| Compound | Symmetry | Case | Method | Work function [eV] |
|---|---|---|---|---|
| ruthenium diboride | - | (110) film, ≈7 Å thick, B → C substitution at the outermost B sites | r2SCAN | 5.45 |
| Pb2CdS3 | Immm | (001) surface, 6.1 Å film | PBEsol | 4.33 |